NaLiGe4O9 (space group Pca21) by HSE06 → net moment 0.00 μB/atom
Zr2Ni3Ge4 (space group Cmce) by PBEsol → net moment 0.00 μB/atom
Ge23RuO48 (space group C2) by r²SCANh → net moment 0.00 μB/atom
BaBAsO5 (space group P3121) by r²SCAN+rVV10 → net moment 0.00 μB/atom
HgTl6 (space group R-3) by r²SCAN+rVV10 → net moment 0.00 μB/atom
Sc2Zr3N4 (space group C2/m) by r²SCAN+rVV10 → net moment 0.00 μB/atom
ordered Mg2In0.875Al0.125PN4 (space group Cm) by r²SCANh → net moment 0.00 μB/atom
La4Pd3Sn (space group Pmm2) by r2SCAN → net moment 0.00 μB/atom
B2 HfPd by LDA → net moment 0.00 μB/atom
Be16Ge15BiAs32 (space group P-4) by r²SCANh → net moment 0.00 μB/atom
Zr4SiC3 (space group P63/mmc) by LDA → net moment 0.00 μB/atom
TiCo5 (space group Cmmm) by r2SCAN → net moment 1.15 μB/atom